Calculations on the (100) surface of Sn1 Te5 (space group P2/m) (5.5 Å thick film) with optPBE-vdW yield an E_vac − E_CBM of 5.63 eV.
With BEEF-vdW, we obtain for Ga at the vanadium position in Mg1 O3 V1 (space group Cmcm) (1/6 substitution) a total magnetization of the cell of 4 Bohr magnetons and a largest single-site spin moment (m_max) of 0.916 Bohr magnetons.
With HSEsol, we obtain for the (100) surface of Hg1 P2 (space group P4₃2₁2) (7.9 Å thick film) (remark: doubtful: the gap is so narrow that the bands may be crossed or inverted) a theoretical smallest valence-to-conduction band gap at the same k-point of 0.157 eV.
With HISS, we obtain for Ag at the Au position in Au2 Mg2 Y1 (space group I4/mmm) (1/10 substitution) a density of states within about 0.4 eV of the Fermi energy of 0.436 states/eV per atom.